1. rhombohedral lanthanum aluminate (No. 167), complex of N replacing O and N replacing O (N_O–N_O), most favourable atomic arrangement for each defect charge: HSE06 hybrid DFT (remark: rough, as the host's stress is far from linear; not checked against measurements) pressure coefficient of ε(+3/+2) − EV -30 meV/GPa, pressure coefficient of the (+3/+2) transition level relative to the conduction band, as depth below the CBM 21 meV/GPa
2. alpha-quartz silica (No. 154), complex of Zr replacing Si and an O interstitial (Zr_Si–O_i), most favourable atomic arrangement for each defect charge: r2SCAN meta-GGA (remark: depends on the cell's size; not checked against measurements) pressure coefficient of ε(-1/-2) − EV 40 meV/GPa, pressure coefficient of the (-1/-2) transition level relative to the conduction band, as depth below the CBM 53 meV/GPa